DFT results

rev-vdW-DF2 run on the reaction RuO(cymene)* → Ru(cymene)* + O* on Ru(10-15) precovered with 8.9 O per nm², 1.69 nm² cell, cymene: p-cymene (remark: this method missed its lab check on clean surfaces' barriers; the layer has a lower arrangement that the search missed; the search may have missed a lower arrangement of the layer; the clean surface was searched harder than the layer; it binds differently on the clean surface; the clean surface's cell may differ in width) finished: ΔΔE_TS (covered − clean, each vs. gas phase) = 1.23 eV
optB88-vdW//rev-vdW-DF2 run on Si3H8* + F* ⟶ SiH3SiH2SiH2* + HF* over the Si-terminated C54-phase TiSi2(111) slab precovered with 13.2 F atoms per nm², surface cell area 1.36 nm² (remark: the same calculation in rev-vdW-DF2 missed its lab check on clean surfaces' barriers; the layer has a lower arrangement that the search missed; the barrier may be too high, as the path starts above the reactants' lowest state; the surface itself rearranges; the layer rearranges into a lower form than its reference; the search may have missed a lower arrangement of the layer; may include a further rebuilding of the surface; the layer is metastable; it binds differently on the clean surface) finished: ΔΔE_TS (covered − clean, each vs. gas phase) = 0.42 eV
optB88-vdW//rev-vdW-DF2 run on reaction Ir(MeCp)(cod)* → Ir(cyclo[C(CH2)CHCHCHCH])(cod)* + H* on Ir(111) precovered with 5.6 NH per nm², 1.61 nm² cell, cod: 1,5-cyclooctadiene (remark: the same calculation in rev-vdW-DF2 missed its lab check on clean surfaces' barriers; the layer has a lower arrangement that the search missed; the barrier may be too high, as the path starts above the reactants' lowest state; the search may have missed a lower arrangement of the layer; it binds differently on the clean surface) finished: ΔΔE_TS (covered − clean, each vs. gas phase) = 0.76 eV
rev-vdW-DF2 run on the reaction NH3* + Cl* → NH2* + HCl* on Mo(321) precovered with 7.2 Cl per nm², 1.11 nm² cell (remark: this method missed its lab check on clean surfaces' barriers; the barrier may be too high, as the path starts above the reactants' lowest state; the layer rearranges into a higher form than its reference, and a lower one may exist; it binds differently on the clean surface) finished: ΔΔE_TS (covered − clean, each vs. gas phase) = 0.50 eV
rev-vdW-DF2 run on the reaction Rh(C2H4)2(acac)* → Rh(CH3C(O)CHC(CH2)O)(C2H4)2* + H* on Rh(211) precovered with 7.9 NH per nm², 1.78 nm² cell, acac: acetylacetonate (remark: this method missed its lab check on clean surfaces' barriers; it binds differently on the clean surface) finished: ΔΔE_TS (covered − clean, each vs. gas phase) = 2.50 eV
RPBE//rev-vdW-DF2 run on SiH3Cl* → SiH3* + Cl* on Ni/Si-terminated NiSi(111) with 2.6 preadsorbed PF3 per nm², surface cell area 1.16 nm² (remark: the clean surface was searched harder than the layer) finished: ΔΔE_TS (covered − clean, each vs. gas phase) = 0.44 eV